According to r2SCAN, an O atom (bonded to 2 Ga and 1 Zn; 3.42 Å from the defect) at an O vacancy (charge +2; the missing O was bonded to 1 Ga and 2 Zn; nearest metals Zn at 1.9 Å, Ga at 2.1 Å, Zn at 2.6 Å, Zn at 2.8 Å and Zn at 3.3 Å) in InGaZnO4 in the amorphous phase (remark: not checked against measurements; a learned potential made the glass; without the cell's charged background, about 0.2 eV higher per unit of positive charge; with the core hole its sign may differ) has an initial-state O 1s core-level binding energy shift relative to the O average in the defect-free film of 0.27 eV and an initial-state ΔBE(O 1s) vs. the same atom without the defect of 0.17 eV.